Simulation summary

With r2SCAN, we obtain for Se on O's site in alpha-quartz SiO2 (P3221) (net spin 2 μB at charge +2 and 1 μB at charge +1, in a metastable form at charge +2) (remark: from an extrapolated curve; such values missed their lab check) a lattice relaxation energy in charge state +2, starting from the relaxed structure of charge state +1 of 2.05 eV.
Calculations on a N-on-O substitution next to a H interstitial defect in baddeleyite-type hafnium dioxide (O site, CN = 3 (Hf), d_avg = 2.08 Å, M = 1 μB (q = +3), 0 μB (q = +2), metastable at q = +2) with DD-r2SCAN (remark: one charge is never the lowest (negative U); it has rearranged away from the named sites; the pair isn't bound at some charges; such values missed their lab check) yield a lattice relaxation energy in charge state +3, starting from the relaxed structure of charge state +2 of 1.76 eV, a Huang-Rhys parameter for charge state +3, from the relaxed geometry of charge state +2 of 67, an effective phonon energy ħΩ in charge state +3, along the +3/+2 configuration coordinate of 23 meV, a lattice relaxation energy in charge state +2, starting from the relaxed structure of charge state +3 of 1.35 eV, a Huang-Rhys parameter for charge state +2, from the relaxed geometry of charge state +3 of 48 and an effective phonon energy ħΩ in charge state +2, along the +3/+2 configuration coordinate of 24 meV.
With DD-r2SCAN, we obtain for a N interstitial in β-trisilicon tetranitride (No. 176) (spin state with total moment 1 μB for defect charge -2 and 0 μB for defect charge -3, metastable form of the defect at charge -2) (remark: one charge is never the lowest (negative U); an unsure charge correction; such values missed their lab check) a lattice relaxation energy in charge state -2, starting from the relaxed structure of charge state -3 of 0.97 eV, a Huang-Rhys parameter for charge state -2, from the relaxed geometry of charge state -3 of 15, an effective phonon energy ħΩ in charge state -2, along the -2/-3 configuration coordinate of 58 meV, a lattice relaxation energy in charge state -3, starting from the relaxed structure of charge state -2 of 1.03 eV, a Huang-Rhys parameter for charge state -3, from the relaxed geometry of charge state -2 of 15 and an effective phonon energy ħΩ in charge state -3, along the -2/-3 configuration coordinate of 63 meV.